First-principles data

Crystal	Case	Functional	Remark	Transition-state interatomic distance of the Al–C bond broken in the reaction [Å]	Lower bound on ν‡ (imaginary mode, absolute value) [cm^-1]
bare Cu(100) facet	reaction AlMe3 → AlMe2* + Me* (dissociative adsorption), 1.01 nm² slab cell	r2SCAN+rVV10	the saddle may be that of another motion	3.29	79